Calculated properties

crystal & symmetry & system & theory & remark & result \\
\hline
ordered Zr$_{0.75}$Ti$_{0.25}$Se$_{2}$ & R$\bar{3}$m, no. 166 & at 1 GPa & rev-vdW-DF2 & doubtful & density of electronic states g(E) within roughly 0.4 eV on either side of the Fermi level 0.206 states/eV per atom \\
ZrVN$_{2}$ & P3m1, no. 156 & - & r2SCAN & - & density of electronic states g(E) within roughly 0.4 eV on either side of the Fermi level 0.576 states/eV per atom \\
ZrNbFe2P2 & Pmn21 & - & mTASK & doubtful: the average over energy may be far from the value at the Fermi level itself, and can even change the other way & density of electronic states g(E) within roughly 0.4 eV on either side of the Fermi level 0.531 states/eV per atom \\
Ag2Sn2SiGeSe8 & C2 & -3% biaxial strain in the (010) plane & PBEsol & - & density of electronic states g(E) within roughly 0.4 eV on either side of the Fermi level 0.361 states/eV per atom; strain energy per atom 2.112 meV atom⁻¹; average in-plane stress (σ$_{xx}$ + σ$_{yy}$)/2 (tensile > 0) -0.430 GPa \\